orthorhombic LiHgI₃ (Cmc2₁, No. 36) was studied in r²SCAN+rVV10, where its quadrupole coupling size (Hg) equals 166 MHz and its highest NQR line (Hg) equals 83.2 MHz. Within r²SCAN+U, rhombohedral Bi₂ZnCoO₆ (R3, No. 146) is found to have a rms displacement at 298 K (O, c) of 0.087 Å and a rms displacement at 298 K (O, perpendicular to c) of 0.084 Å.